Simulation summary

formula  case  method  remark  E_ads of the molecule (negative = bound) [eV]
bare Ru(0001)  dimethylbis(methylcyclopentadienyl)hafnium adsorbed on a full inhibitor layer of (dimethylamino)trimethylsilane (bound by SiMe3(NMe2) → SiC5H14N* + ½ H2; 1.9 per nm²), 1.57 nm² cell  optB88-vdW//r²SCAN+rVV10  not checked against measurements  -0.92
Cu(111) (clean surface)  (1-ethyl-1,4-cyclohexadiene)(ethylbenzene)ruthenium adsorbed on a full inhibitor layer of pyridine (bound by pyridine → C5H4N* + ½ H2; 4.7 per nm²), less one molecule per cell,, 1.48 nm² supercell  optB88-vdW//r²SCAN+rVV10  not checked against measurements  -1.16
TiN(111), with a full layer of O in the places of the next N, and H on one O in three, carrying the product of O-H* + Ru(dmbd)(CO)3 → O-Ru(CO)3(dmbd·H)*  H2 adsorbed, 0.93 nm² supercell  r²SCAN+rVV10  not checked against measurements; includes a rearrangement of the surface  -0.26
W(110) (clean surface)  H2O adsorbed on a full inhibitor layer of aniline (bound by aniline → C6H6N* + ½ H2; 2.7 per nm²), 1.48 nm² supercell  rev-vdW-DF2//r²SCAN+rVV10  r2SCAN+rVV10 missed its lab check on layers' densities and losses  -0.35
amorphous HfO₂ with 6.7×10¹⁴ OH/cm²  butylsilane adsorbed, 1.19 nm² supercell  r²SCAN+rVV10  not checked against measurements; one patch of a glass that a learned potential made  -0.85
amorphous SiO₂ with 4.1×10¹⁴ OH/cm²  H2O adsorbed on a full inhibitor layer of octylphosphonic acid (bound by OctPO3H2 + OH* → PC8H18O3* + H2O; 4.1 per nm²), 1.45 nm² supercell  r²SCAN+rVV10  this method missed its lab check on layers' densities and losses; one patch of a glass that a learned potential made; the reference surface relaxed to a lower form; the slab has a lower form  -0.94